| Formula | Symmetry | Case | Functional | Cell volume per atom [Å³/atom] |
|---|---|---|---|---|
| PdAuCu2 | R3m | - | PET-OMat-S (machine-learned potential) | 14.5 |
| titanium hafnium tantalum germanide (TiHfTaGe6) | P2, no. 3 | - | HSE06 | 16.3 |
| intermetallic Ta4WV | P4/mmm, no. 123 | - | HSEsol | 16.5 |
| Li2TlAlSe2S2 | C2 | - | MACE-MPA-0 (machine-learned potential) | 23.8 |
| tin zinc sulfide (SnZnS2) | P3m1, no. 156 | - | GGA-PBEsol | 22.3 |
| Cu8Se3O | F-43m, no. 216 | - | vdW-DF3-opt1 | 20.1 |
| GaScIn2N4 | Cm | +2% biaxial strain in the (100) plane | MACE-MPA-0 (machine-learned potential) | 12.2 |
| Cd2Mg2S3Se | Pmm2, no. 25 | at 1 GPa | r²SCAN | 24.4 |
| Ba4Zn2As3P | Cm, no. 8 | - | MACE-MPA-0 (machine-learned potential) | 30.5 |
| magnesium cadmium tin sulfide (MgCdSnS3) | P3m1, no. 156 | +1% biaxial strain in the (11-20) plane | HSE06 | 21.1 |
| ScZn2 | P6/mmm | -3% biaxial strain in the (0001) plane | HSE06 | 16.9 |
| Ba2SiTe4 | P21/m | - | r²SCAN | 38.3 |
| BeAg2GeS4 | I-42m | - | r²SCAN | 19.7 |
| intermetallic Nb6MoRh | Cmmm, no. 65 | - | r²SCAN | 17.0 |
| magnesium mercury zinc telluride (Mg2HgZn2Te5) | R3m, no. 160 | at 2 GPa | GGA-PBEsol | 30.0 |
| intermetallic CaPd2Zn2 | I4/mmm, no. 139 | - | HSE12 | 19.1 |